First-principles data

α-MgCl2 (R-3m), sheet, 1 layer by PBEsol+D3 => conduction band minimum below the vacuum level 2.12 eV
tetragonal PtAg3 (I4/mmm, no. 139), (100) face, 8.1 Å thick film by MACE-MPA-0 (machine-learned potential) => γ_surf 1.01 J/m^2
Zr2NbBi (P4/mmm), (110) surface, 15.5 Å film by r²SCAN => γ_surf 1.28 J/m^2
Ba2LaRuO6 (R-3), Cl substituting for O, 1 in 18 by HISS (remark: not the ground state; doubtful) => theoretical maximum bandgap in the neighbourhood of the Fermi energy 1.300 eV
tetragonal SrNi4In2 (I4/mcm, no. 140), Sn substituting for In, 1-in-8 replacement by rev-vdW-DF2 => average DOS within approximately ±0.4 eV of the Fermi level 0.921 states/eV per atom
C15 NbCo2 (Fd-3m), Rh substituting for Co, 1 in 16 by HSE06 => energy of substitution -1.05 eV
SrP3 (C2/m), Sn substituting for P (site 2 of 4), 1 in 24 by r²SCAN => cell length a 11.68 Å, b lattice parameter 7.441 Å, unit cell dimension c 8.670 Å, ⟨dNN⟩ (dopant site, 3-fold coordination) 2.560 Å, volume change per atom 1.986 %
hexagonal YAl3C3 (P6_3/mmc, no. 194), Sn substituting for Al (3-fold site), 1-in-18 replacement by r²SCAN => energy of substitution 3.02 eV
tetragonal palladium tetrafluoride (I4_1md, no. 109), Ag substituting for Pd, 1-in-8 replacement by HSE06 => theoretical maximum bandgap in the neighbourhood of the Fermi energy 1.656 eV, theoretical gap between the highest occupied and lowest unoccupied levels 1.656 eV, net μ_spin per cell 1 μB, maximum atom-resolved spin moment 0.354 μB
orthorhombic hafnium oxide (Pca2_1, no. 29), Br substituting for O (3-fold site), 1-in-16 replacement by WC => net μ_spin per cell 1 μB, maximum atom-resolved spin moment 0.181 μB
Cd2ZnTe3 (Cc) by PET-OMAD-S (machine-learned potential) => formation energy from the elements -0.38 eV/atom
triclinic arsenic telluride (P-1, no. 2) by HSEsol => theoretical maximum bandgap in the neighbourhood of the Fermi energy 0.448 eV, theoretical gap between the highest occupied and lowest unoccupied levels 0.448 eV; vs lab value: As2Te3 (C2/m): band gap 1.0 eV (298 K)